{"compound": "SnAg₂Te₂Se", "space_group": "#36", "method": "hybrid DFT (HSE06)", "computed band gap [eV]": 0.5}
{"compound": "scandium gallium oxide ScGaO₃", "space_group": "#12", "method": "DFT (PBEsol)", "net moment [μB per atom]": 0.0}
{"compound": "vanadium cobalt silicide VCoSi", "space_group": "#62", "method": "DFT (r2SCAN)", "energy of formation [eV per atom]": -0.6}
{"compound": "Hg₂CuBSe₄", "space_group": "#82", "method": "hybrid DFT (HSE06)", "computed least direct gap [eV]": 0.72}
{"compound": "rhombohedral Al₄C₃", "space_group": "#166", "method": "DFT (r2SCAN)", "lattice thermal conductivity in its best direction at 300 K by the Boltzmann equation in r2SCAN [W/(m K)]": 28.52}
{"compound": "TaBSe", "space_group": "#164", "method": "r2SCAN+rVV10", "net moment [μB per atom]": 0.0}
{"compound": "titanium nitride Ti₆N₅", "space_group": "#12", "method": "DFT (r2SCAN)", "density [g/cm³]": 5.23, "energy above competing phases [meV/atom]": -31, "cohesive energy [eV/atom]": 6.59, "states at Fermi level [per eV per atom]": 0.45}
{"compound": "Y2O2Se", "space_group": "P-3m1", "method": "r2SCAN+rVV10", "volume [Å³ per atom]": 17}
{"compound": "MgCu₂SiTe₃S", "space_group": "#8", "method": "an optimally tuned hybrid with spin-orbit coupling", "computed band gap [eV]": 1.9}
{"compound": "Zr-Ni-Ir compound ZrNiIr", "space_group": "#74", "system": "(001) surface, nonmagnetic calculation", "method": "DFT (r2SCAN)", "surface energy [J/m²]": 2.2}
{"compound": "cesium silver selenide Cs₃AgSe₂", "space_group": "#167", "method": "DFT (r2SCAN)", "electronic permittivity by r2SCAN": 3.53}
{"compound": "Sr-Ir-Sn compound SrIr₂Sn₂", "space_group": "#129", "method": "r2SCAN+rVV10", "energy of formation [eV per atom]": -0.5}